Sc-Zr-Ni compound Sc3ZrNi2 [#123] by AM05 => average DOS within approximately ±0.2 eV of the Fermi level 1.104 states/eV per atom
TaSnSSe3 [#156] by DFT-LDA => average DOS within approximately ±0.2 eV of the Fermi level 0.386 states/eV per atom
indium telluride (In7Te) [#225], +1.6% [111] uniaxial strain by DFT (PBEsol) (remark: doubtful: the k-mesh, or the interpolation on it, may be too coarse) => average DOS within approximately ±0.2 eV of the Fermi level 0.385 states/eV per atom, E_strained − E_unstrained 1.393 meV per atom, axial stress under uniaxial loading (tensile positive) 0.991 GPa
Cu2GeTe3 [#44], -0.5% [001] uniaxial strain by HSE06 hybrid DFT => average DOS within approximately ±0.2 eV of the Fermi level 0.073 states/eV per atom
vanadium selenide (V5Se4) [#87] by HSE06 hybrid DFT => average DOS within approximately ±0.2 eV of the Fermi level 0.420 states/eV per atom
V-Mn-Os compound V5MnOs4 [#123] by r2SCAN meta-GGA => average DOS within approximately ±0.2 eV of the Fermi level 1.105 states/eV per atom
AgCu2Ru5 [Cm] by DFT (PBEsol) => average DOS within approximately ±0.2 eV of the Fermi level 0.936 states/eV per atom
L12 TiCo3 by DFT (PBEsol) => average DOS within approximately ±0.2 eV of the Fermi level 1.317 states/eV per atom, mean magnitude of the group velocity on the Fermi surface 2.283 10⁵ m/s, spin polarisation near the Fermi level -45.12 %, maximum site-projected spin moment 0.988 Bohr magnetons
Cu3Au-type PdCu3, +1.5% [110] uniaxial strain by r2SCAN+rVV10 (remark: doubtful: the k-mesh, or the interpolation on it, may be too coarse) => average DOS within approximately ±0.2 eV of the Fermi level 0.358 states/eV per atom, mean magnitude of the group velocity on the Fermi surface 7.295 10⁵ m/s
Co-Nb compound CoNb6 [#139], +0.75% [001] uniaxial strain by TASK => average DOS within approximately ±0.2 eV of the Fermi level 0.995 states/eV per atom
Fe-Co-Pt compound Fe3CoPt2 [#10], -2.4% isotropic strain within the (010) plane by r2SCAN meta-GGA => average DOS within approximately ±0.2 eV of the Fermi level 0.386 states/eV per atom, spin polarisation near the Fermi level -38.69 %, maximum site-projected spin moment 3.091 Bohr magnetons
Ag-Au-Pb compound AgAu2Pb [#36] by r2SCAN meta-GGA (remark: doubtful) => average DOS within approximately ±0.2 eV of the Fermi level 0.352 states/eV per atom
titanium chromium antimonide (Ti6CrSb2) [#38], P = 12 GPa by r2SCAN meta-GGA (remark: doubtful: the average over energy may be far from the value at the Fermi level itself, and can even change the other way) => average DOS within approximately ±0.2 eV of the Fermi level 0.978 states/eV per atom
magnesium copper tin telluride (MgCu2SnTe4) [#38] by r2SCAN meta-GGA => average DOS within approximately ±0.2 eV of the Fermi level 0.241 states/eV per atom
InAl2N2P [#156] by HSE06 hybrid DFT => average DOS within approximately ±0.2 eV of the Fermi level 0.035 states/eV per atom
Sc-Mn-Co compound Sc2MnCo3 [#65] by r2SCAN meta-GGA => average DOS within approximately ±0.2 eV of the Fermi level 0.443 states/eV per atom, spin polarisation near the Fermi level 21.83 %, maximum site-projected spin moment 3.268 Bohr magnetons
Ti4Ni2Si3Ge [#38], in the Ti4Pd2Si3Ge lattice by N12 => average DOS within approximately ±0.2 eV of the Fermi level 0.597 states/eV per atom
NpOSe [#129], +2.4% [100] uniaxial strain by TASK (remark: doubtful) => average DOS within approximately ±0.2 eV of the Fermi level 0.857 states/eV per atom, spin polarisation near the Fermi level 98.50 %
CeTeF [#194] by DFT (PBEsol) (remark: doubtful) => average DOS within approximately ±0.2 eV of the Fermi level 3.852 states/eV per atom
Zr-Ta-Mo compound ZrTa4Mo [#38], -1.5% isotropic strain within the (010) plane by WC => average DOS within approximately ±0.2 eV of the Fermi level 1.346 states/eV per atom
Zn-Pt-Ga compound Zn3Pt2Ga4 [#12] by OFR2 => average DOS within approximately ±0.2 eV of the Fermi level 0.301 states/eV per atom
hafnium tungsten chromium nitride (HfW2CrN2) [#99] by OFR2 => average DOS within approximately ±0.2 eV of the Fermi level 0.363 states/eV per atom
Zr2Fe2RhPdAl2 [#115], in the Ti2Fe2RhPdAl2 lattice by r2SCAN meta-GGA => average DOS within approximately ±0.2 eV of the Fermi level 0.439 states/eV per atom
simple cubic P, P = 5 GPa by HSE06+D3(BJ) => average DOS within approximately ±0.2 eV of the Fermi level 0.240 states/eV per atom, mean magnitude of the group velocity on the Fermi surface 19.05 10⁵ m/s